{"formula": "Ru(Me-amd)2(CO)2 adsorbed on Ru(10-15) precovered with 17.7 Si per nm²", "case": "1.69 nm² cell, Me-amd: N,N'-dimethylacetamidinate", "xc": "rev-vdW-DF2", "remark": "the layer is metastable", "shortest Ru–Si bond length between adsorbate and surface [Å]": 2.47, "shortest N–Si bond length between adsorbate and surface [Å]": 1.79, "longest intra-adsorbate Ru-N bond length [Å]": 2.20, "longest intra-adsorbate C-N bond length [Å]": 1.48, "longest carbon-carbon bond length in the adsorbate [Å]": 1.51, "longest intra-adsorbate Ru-C bond length [Å]": 1.91}